Calculated properties

When a self-trapped electron in PtI3 (space group C2/c) is calculated with r²SCAN+rVV10 (remark: no self-trapped carrier was found), the polaron binding energy is 0.00 eV.
When a self-trapped hole in Ac1 F1 S1 (space group P4/nmm, No. 129) is calculated with DFT (r2SCAN), the polaron binding energy is 0.34 eV, the energy level above the valence band maximum is 1.22 eV, the lattice distortion energy is 0.88 eV and the hopping barrier is 0.10 eV.
When a self-trapped hole in F2 O1 Pt1 (space group Pca21, No. 29) is calculated with r²SCAN+rVV10 (remark: no self-trapped carrier was found), the polaron binding energy is 0.00 eV.
We ran r²SCAN+rVV10 on a self-trapped hole in C12H10MgO5S (space group C2/c, No. 15) and found that its polaron binding energy is 0.22 eV, its energy level above the valence band maximum is 0.70 eV and its lattice distortion energy is 0.48 eV.
We ran DFT (r2SCAN) on a self-trapped electron in H1 K1 Na2 O2 (space group I4mm, No. 107) (remark: no self-trapped carrier was found) and found that its polaron binding energy is 0.00 eV.
We ran DFT (r2SCAN) on a self-trapped hole in fresnoite (Ba2TiSi2O8) and found that its polaron binding energy is 0.80 eV, its energy level above the valence band maximum is 2.08 eV, its lattice distortion energy is 1.28 eV and its hopping barrier is 0.12 eV.
When a self-trapped electron in Sr2MgUO6 (space group P21/c) is calculated with DFT (r2SCAN), the polaron binding energy is 0.83 eV, the energy level below the conduction band minimum is 1.65 eV, the lattice distortion energy is 0.82 eV and the hopping barrier is 0.28 eV.
We ran DFT (r2SCAN) on a self-trapped electron in perovskite YGaO3 (space group Pnma) (remark: no self-trapped carrier was found) and found that its polaron binding energy is 0.00 eV.
We ran r²SCAN+rVV10 on a self-trapped electron in Hf1 P2 S6 (space group Fdd2, No. 43) and found that its polaron binding energy is 0.19 eV, its energy level below the conduction band minimum is 1.26 eV and its lattice distortion energy is 1.07 eV.
We ran DFT (r2SCAN) on a self-trapped hole in cubic perovskite CsCaF3 and found that its polaron binding energy is 1.48 eV, its energy level above the valence band maximum is 4.35 eV, its lattice distortion energy is 2.87 eV and its hopping barrier is 0.15 eV.
When a self-trapped electron in Cd1 Hg1 S1 Se1 (space group R3m, No. 160) is calculated with r²SCAN+rVV10 (remark: no self-trapped carrier was found), the polaron binding energy is 0.00 eV.
We ran r²SCAN+rVV10 on a self-trapped hole in Mg1 Te3 Zn2 (space group Cc, No. 9) (remark: no self-trapped carrier was found) and found that its polaron binding energy is 0.00 eV.